Simulation summary

Zr on Y's site next to Zr on Y's site in cubic Y2O3 [Ia-3] (charge -1, spin 1/2, on the Y site with 6 O at a mean 2.28 Å and the Y site with 6 O at a mean 2.28 Å, about C1 symmetry, nucleus: O with 1 Zr at 2.17 Å and 3 Y at 2.26 to 2.31 Å, 2.17 Å from the atom with the most spin) was studied in r²SCAN on HSE06 geometries (remark: in a test radical the isotropic part was over 25% off the all-electron value), where its isotropic hyperfine parameter a for ¹⁷O equals -9.83 MHz and its anisotropic part b of the ¹⁷O hyperfine interaction (A∥ = a_iso + 2b) equals -3.79 MHz. Be interstitial migration in tungsten [Pm-3n, No. 223] was studied in optB86b-vdW on r²SCAN geometries (remark: the same calculation in r2SCAN missed its lab check), where its height of the highest saddle point above the substitutional configuration of the diffusing atom equals 2.83 eV. Within r²SCAN+rVV10, monoclinic (P21/c) Hf0.5Zr0.5O2 with Y on 6.25% of the cation sites and Ta on 6.25% of the cation sites (clamped to the polar phase's (001) plane at -2% biaxial strain, in its own lowest orientation, one quasi-random Hf14Zr14Y2Ta2O64 cell) is found to have a (σ_xx + σ_yy)/2 with z along the plane normal, tensile positive of -9.7 GPa. Within HSE06 on r²SCAN+rVV10 geometries, monoclinic HfO2, space group P21/c, with Ti substituted on 6.25% of the cation sublattice (epitaxially strained to the (001) plane of the polar phase at 0% biaxial strain, in its own lowest-energy orientation, single Hf30Ti2O64 SQS) (remark: not checked against measurements) is found to have a top of the occupied states relative to that of the polar orthorhombic Pca2_1 film, anion-aligned of -0.04 eV and a ΔE_C relative to the polar Pca21 film (aligned at the anions) of 0.00 eV.